DFT results

| Compound | Symmetry | Case | Method | Theoretical bandgap [eV] | experiment |
|---|---|---|---|---|---|
| ordered Mg0.25Cd0.75Se | R3m | - | r2SCAN+SOC | 1.3 | - |
| La2AuZn | Pm | - | WC | 0.0 | - |
| CrB-type vanadium monoboride | - | [010] axis strained uniaxially by -2.4% | PBEsol | 0.0 | unstrained VB (Cmcm): band gap = 0 eV (metallic, no gap) |
| chalcopyrite magnesium silicon nitride | - | - | vdW-DF2 | 3.8 | MgSiN2 (Pna21): band gap = 5.6 eV (X-ray emission and absorption) |
| SrPt2Hg3 | P6/mmm | under +2.25% shear between [0001] and [11-20] | BLYP | 0.0 | - |
| ordered GaAs0.8Sb0.2 | R3m | - | PBE0 | 1.1 | - |
| Al2ScPd3 | P4/mmm | - | optB88-vdW | 0.0 | - |
| NaCdP | F-43m | on the lattice of NaCdAs | LC-ωPBE | 5.0 | - |